Simulation summary

## α-cristobalite SiO2(101) with 4.9 single silanols per nm², band of the rock of CH3 bonded to Al (mixed with the motion of the slab's own bonds; the higher in wavenumber of 2 such; 2 modes per cell) at the reacting site after the step Hf-O-H* + AlMe3 → Hf-O-AlMe2* + CH4 (earlier: HfCl4 binds at O-H and loses Cl as HCl, then H2O replaces the grafted group's Cl with OH, releasing HCl (three times)), 1.6 nm² cell
PBEsol results
remark: not checked against measurements; the product may have lower forms; less sure, as it couples to atoms that were held
out-of-plane IR intensity per cell: 29 km/mol